| Crystal | Symmetry | System | Method | Result |
|---|---|---|---|---|
| SnSi$_7$ | No. 160 | -2% biaxial strain in the (0001) plane | GFN1-xTB (tight binding) | ΔE vs. the undeformed cell 9.255 meV/atom; average in-plane stress (tensile positive) -3.114 GPa |
| Mg$_3$ZnO$_4$ | No. 123 | -3% uniaxial strain along [100] | rigid-ion Morse (force field) | ΔE vs. the undeformed cell 7.442 meV/atom; uniaxial stress (+ tensile, − compressive) -8.625 GPa |
| Al$_4$P$_2$AsSb | No. 38 | -1.5% biaxial strain in the (001) plane | GFN1-xTB (tight binding) | ΔE vs. the undeformed cell 2.970 meV/atom; average in-plane stress (tensile positive) -1.454 GPa |
| RuAsP | No. 31 | +1% biaxial strain in the (001) plane | PBEsol | ΔE vs. the undeformed cell 3.911 meV/atom; average in-plane stress (tensile positive) 4.036 GPa |
| HgTe | F-43m | -0.5% uniaxial strain along [110] | MS2 | ΔE vs. the undeformed cell 0.096 meV/atom; uniaxial stress (+ tensile, − compressive) -0.171 GPa |
| Cu2CdSnTe4 | I-42m | +2.25% uniaxial strain along [100], other dimensions held | LDA | ΔE vs. the undeformed cell 3.036 meV/atom; uniaxial stress (+ tensile, − compressive) 1.606 GPa |
| tetragonal zircon BiVO4 | I41/amd | +1.6% biaxial strain in the (001) plane | r²SCAN | ΔE vs. the undeformed cell 4.193 meV/atom; average in-plane stress (tensile positive) 2.803 GPa |
| CdZnSi$_2$As$_4$ | No. 82 | +1% biaxial strain in the (100) plane | r²SCAN | ΔE vs. the undeformed cell 1.571 meV/atom; average in-plane stress (tensile positive) 1.095 GPa |